Calculated properties

Formula	Space group	Method	Shear modulus G [GPa]	Tensile modulus [GPa]	Poisson's coefficient ν	Calculated density [g/cm³]	K [GPa]	Universal elastic anisotropy (A_U)
YNb2Ru2	I4/mmm	r2SCAN	41.3	114	0.38	7.91	157	0.50